compound  case  functional  remark  result
amorphous SiO2 with 4.1 F per nm²  inhibitor layer of (dimethylamino)trimethylsilane (bound by SiMe3(NMe2) → SiC3H9* + C2H6N*, opening a bond of the surface), 1.45 nm² cell  HSE06-D3(BJ)//r2SCAN+rVV10  r2SCAN+rVV10 missed its lab check on layers' densities and losses; one more molecule would fit; one patch of a glass that a learned potential made; sensitive to the site; the slab has a lower form; this layer may not form  reaction energy per added molecule (from 0 to 0.7 per nm²) -2.43 eV; reaction energy per added molecule (from 0.7 to 1.4 per nm²) -0.74 eV
normal Zn-O bond near the interface of a-Al2O3 on a-InGa3Zn2O8  1.6 Å into the amorphous InGa3Zn2O8 from interface 1, total charge 0, reaction: Zn-O + H2O → Zn-OH + H-O  r2SCAN + harmonic transition-state theory  one path at one site in one model; the bonds that change differ from those named; only H's modes are counted; no tunnelling; not checked against measurements  kinetic isotope effect on the forward rate, hydrogen over deuterium (at 125 °C) 2.7; kinetic isotope effect on the forward rate, hydrogen over deuterium (at 400 °C) 1.9; kinetic isotope effect on the reverse rate, hydrogen over deuterium (at 125 °C) 3.6; kinetic isotope effect on the reverse rate, hydrogen over deuterium (at 400 °C) 2.3
the gas-phase reaction GeMe3(OMe) → GeMe3 + OMe  -  a collision-limit estimate on PBE0-D3(BJ)  not checked against measurements  log10 of an upper bound on the high-pressure rate constant in s⁻¹ (200 °C) -22.1; log10 of an upper bound on the high-pressure rate constant in s⁻¹ (300 °C) -15.0; log10 of an upper bound on the high-pressure rate constant in s⁻¹ (400 °C) -10.0
O(ads) as an atomic adsorbate on Si-terminated NbSi2(10-12)  -  optB88-vdW//rev-vdW-DF2  the same calculation in rev-vdW-DF2 missed its lab check; the surface itself rearranges  formation energy (against H2O(g) and H2(g)) -1.62 eV
hexagonal wurtzite Al0.75Sc0.25N with 2.08% anion-site P doping  0 GPa, Al36Sc12PN47 quasirandom supercell, single configuration  LDA  -  longitudinal sound speed along c at open circuit 9.10 km/s
H2O on clean Si0.5Ge0.5(100)-p(2×2) with buckled dimers  molecular adsorption, coverage 0.82 nm⁻²  HSE06-D3//r2SCAN+rVV10  the same calculation in r2SCAN+rVV10 missed its lab check; one random arrangement of the alloy  adsorption energy (negative if bound) -0.82 eV
(2×1)-reconstructed silicon (100) surface with one bromine atom bonded to each dimer atom  one impact of a neutral 50 eV Ar atom, incident along the normal, aimed at a point 0.1 Å from the highest atom, which is Br, on a line that passes 0.10 Å from Br 2.1 Å above the top and 0.70 Å from Si at the top, slab at 0 K  r2SCAN molecular dynamics  one trajectory, not a mean  greatest depth of the Ar (below the host's highest atom, negative above it) -3.27 Å; closest approach of the projectile to any Br atom 1.35 Å; greatest recoil energy of any of the slab's Si atoms 16.74 eV; greatest recoil energy of any of the slab's Br atoms 33.93 eV
elementary step NH3* + * → NH2* + H* on Rh(111)  -  harmonic transition-state theory on rev-vdW-DF2  this method missed its lab check on barriers  log10 of the forward rate constant in s⁻¹ (200 °C) -0.7; log10 of the forward rate constant in s⁻¹ (300 °C) 1.6; log10 of the forward rate constant in s⁻¹ (400 °C) 3.2; log10 of the backward rate constant in s⁻¹ (300 °C, per site at unit coverages) 2.6; log10 of the reaction probability per collision from the gas (300 °C) -4.6